DFT results

With rev-vdW-DF2, we obtain for the dissociation of adsorbed BHCl into adsorbed BCl and H on Mo(110) a breaking B-H bond distance at the TS of 1.70 Å, a modulus of the imaginary harmonic frequency of the transition structure on a rigid slab of 600 cm^-1, a q_ads(TS), net Bader charge of -0.81 e and a ΔZPE‡ (forward) of -0.08 eV.